## Sr2PtBiN (P4/mmm)
r²SCAN+rVV10 results
2p-projected electron count per N site in the occupied bands: 4.3
band center ε_2p − E_F of occupied N states: -4.69 eV

## BaRh2AsP (I4mm)
r²SCAN results
5p-projected electron count per Ba site in the occupied bands: 6.0
band center ε_5p − E_F of occupied Ba states: -14.21 eV
4d-projected electron count per Rh site in the occupied bands: 8.3
band center ε_4d − E_F of occupied Rh states: -3.61 eV
4s-projected electron count per As site in the occupied bands: 1.7
band center ε_4s − E_F of occupied As states: -11.92 eV

## PaOBr (R-3m)
r²SCAN+rVV10 results
6d-projected electron count per Pa site in the occupied bands: 1.8
normalized first moment of the occupied Pa 6d projected density of states about the VBM: -5.00 eV
5f-projected electron count per Pa site in the occupied bands: 1.8
normalized first moment of the occupied Pa 5f projected density of states about the VBM: -1.44 eV
2p-projected electron count per O site in the occupied bands: 4.5
normalized first moment of the occupied O 2p projected density of states about the VBM: -6.53 eV

## Fr2Rh3O4 (Fmmm)
r²SCAN results
4d-projected electron count per Rh site in the occupied bands: 7.7
band center ε_4d − E_F of occupied Rh states: -2.96 eV
2p-projected electron count per O site in the occupied bands: 4.9
band center ε_2p − E_F of occupied O states: -4.92 eV

## La5Ir2Ge (I4/mcm)
r²SCAN results
5d-projected electron count per La site in the occupied bands: 2.1
band center ε_5d − E_F of occupied La states: -2.06 eV
4f-projected electron count per La site in the occupied bands: 0.2
band center ε_4f − E_F of occupied La states: -1.73 eV
5d-projected electron count per Ir site in the occupied bands: 7.9
band center ε_5d − E_F of occupied Ir states: -2.66 eV

## NiCuZnAl (F-43m)
r²SCAN results
3p-projected electron count per Al site in the occupied bands: 3.0
band center ε_3p − E_F of occupied Al states: -4.14 eV

## NaCaMnO4 (Cmcm)
r²SCAN+U results
3d-projected electron count per Mn site in the occupied bands: 4.8
normalized first moment of the occupied Mn 3d projected density of states about the VBM: -4.37 eV
2p-projected electron count per O site in the occupied bands: 5.0
normalized first moment of the occupied O 2p projected density of states about the VBM: -2.90 eV

## LaGe (Pnma)
r²SCAN results
5d-projected electron count per La site in the occupied bands: 2.2
band center ε_5d − E_F of occupied La states: -1.87 eV
4f-projected electron count per La site in the occupied bands: 0.1
band center ε_4f − E_F of occupied La states: -1.57 eV
4s-projected electron count per Ge site in the occupied bands: 1.3
band center ε_4s − E_F of occupied Ge states: -8.35 eV

## Zr6Sn2P (P-62m)
r²SCAN results
3p-projected electron count per P site in the occupied bands: 3.7
band center ε_3p − E_F of occupied P states: -4.36 eV

## BaSr3Ag4 (Pm)
r²SCAN results
5p-projected electron count per Ba site in the occupied bands: 6.0
band center ε_5p − E_F of occupied Ba states: -14.31 eV
4d-projected electron count per Ag site in the occupied bands: 9.9
band center ε_4d − E_F of occupied Ag states: -4.98 eV

## BaCaAgBi (F-43m)
r²SCAN+rVV10 results
5p-projected electron count per Ba site in the occupied bands: 6.0
normalized first moment of the occupied Ba 5p projected density of states about the VBM: -14.08 eV
4d-projected electron count per Ag site in the occupied bands: 9.9
normalized first moment of the occupied Ag 4d projected density of states about the VBM: -4.71 eV
6s-projected electron count per Bi site in the occupied bands: 1.8
normalized first moment of the occupied Bi 6s projected density of states about the VBM: -10.60 eV

## C7H3FIN (P-1)
r²SCAN+rVV10 results
5p-projected electron count per I site in the occupied bands: 4.9
normalized first moment of the occupied I 5p projected density of states about the VBM: -1.37 eV
2p-projected electron count per F site in the occupied bands: 5.2
normalized first moment of the occupied F 2p projected density of states about the VBM: -6.04 eV